First-principles data

- bare wurtzite ZnO(10-10), C atom (in C4H10N; bonded to 2 H, N and C; one of 2 alike) of the adsorbed product of the step SiH2(NEt2)2 → SiH2(NEt2)* + NEt2*, coverage 0.75 per nm²: PBEsol ΔSCF on r2SCAN+rVV10 geometries (remark: its lab check passed, but had no case like this; the product may have lower forms) core-level C 1s binding energy (from the vacuum level of the adsorbate-free surface, calibrated to one measured line) 290.21 eV
- clean (-111) face of ZrO2 in the monoclinic phase, C atom (in C3H7O; bonded to H, O and 2 C) of reacted Ti(OiPr)4 (split into C9H21O3Ti (on O and Zr) and C3H7O (on Zr)), areal coverage of 0.56 per square nanometer: r2SCAN ΔSCF on r2SCAN+rVV10 geometries (remark: its lab check passed, but had no case like this; other products may be lower) core-level C 1s binding energy (from the vacuum level of the adsorbate-free surface, calibrated to one measured line) 291.07 eV
- amorphous InGaZnO4 with 6.9 OH groups/nm², C atom (bonded to 3 H and N; C-N 1.46 Å; one of 2 alike) of intact adsorbed Hf(NEtMe)4, areal coverage of 0.43 per square nanometer: r2SCAN ΔSCF on r2SCAN+rVV10 geometries (remark: its lab check passed, but had no case like this; one small patch, and a learned potential made the glass; the surface is metastable, as it has a lower form; at best metastable, as a reacted form is lower) core-level C 1s binding energy (from the vacuum level of the adsorbate-free surface, calibrated to one measured line) 289.84 eV
- (-111)-oriented monoclinic HfO2 after surface hydroxylation (2.3 × 10¹⁴ terminal and 2.3 × 10¹⁴ bridging OH groups/cm²), C atom (in C3H7AlO; bonded to 3 H and C; one of 2 alike) of the adsorbed product of the step O-H* + O-AlMe(OiPr)* → (O)2Al(OiPr)* + CH4 (earlier: AlMe2(OiPr) monomer binds at O-H and loses Me as CH4), areal coverage of 0.76 per square nanometer: r2SCAN ΔSCF on r2SCAN+rVV10 geometries (remark: its lab check passed, but had no case like this; the product may have lower forms) core-level C 1s binding energy (from the vacuum level of the adsorbate-free surface, calibrated to one measured line) 289.79 eV
- α-cristobalite-type SiO2(101) with a surface fluorine concentration of 4.9 × 10¹⁸ atoms m⁻², C atom (bonded to 3 H and N; one of 8 alike) of intact adsorbed Sn(NMe2)4, areal coverage of 0.61 per square nanometer: PBEsol ΔSCF on r2SCAN+rVV10 geometries (remark: its lab check passed, but had no case like this) core-level C 1s binding energy (from the vacuum level of the adsorbate-free surface, calibrated to one measured line) 291.72 eV
- clean (001)-oriented C54 TiSi2 surface, C atom (bonded to 3 H and B) of intact adsorbed BMe3, areal coverage of 0.64 per square nanometer: RPBE ΔSCF on r2SCAN+rVV10 geometries (remark: its lab check passed, but had no case like this; the thin slab distorts; the surface is metastable, as it has a lower form; a bond of the surface opens) core-level C 1s binding energy (from the Fermi level, calibrated to one measured line) 284.06 eV
- amorphous Si3N4 with 4.3 NH2 and 4.3 NH per nm², C atom (in a molecule with no bond to the surface; bonded to 2 O and C) of intact adsorbed acetic acid, coverage 0.86 per nm²: HSE06 ΔSCF on r2SCAN+rVV10 geometries (remark: its lab check passed, but had no case like this; one small patch, and a learned potential made the glass; the surface is metastable, as it has a lower form; less sure, as electrons probably drifted into a level that the hole pulls down) core-level C 1s binding energy (from the vacuum level of the adsorbate-free surface, calibrated to one measured line) 293.19 eV
- bare Si(111), with adatoms and rest atoms (2×2), C atom (bonded to 2 C and N) of intact adsorbed aniline, areal coverage of 0.65 per square nanometer: HSE06 ΔSCF on r2SCAN+rVV10 geometries (remark: the real surface's full reconstruction is left out) core-level C 1s binding energy (from the vacuum level of the adsorbate-free surface, calibrated to one measured line) 290.13 eV
- O-covered Ir(111) (0.25 ML, fcc sites, 2×2), C atom (in C2H7NSi; bonded to 3 H and N; one of 2 alike) of reacted SiH3(NMe2) (split into C2H7NSi (on Ir and O), H (on Ir) and OH (with O from the slab, with no bond to the surface)), areal coverage of 0.98 per square nanometer: RPBE ΔSCF on r2SCAN+rVV10 geometries (remark: its lab check passed, but had no case like this; other products may be lower) core-level C 1s binding energy (from the Fermi level, calibrated to one measured line) 284.93 eV
- clean (110) surface of molybdenum, C atom (bonded to H, 2 C and Hf, and to Mo of the surface) of intact adsorbed HfCp(NMe2)3, areal coverage of 0.89 per square nanometer: RPBE ΔSCF on r2SCAN+rVV10 geometries (remark: its lab check passed, but had no case like this; partly dissociated, with a bond stretched by over 18%) core-level C 1s binding energy (from the Fermi level, calibrated to one measured line) 284.05 eV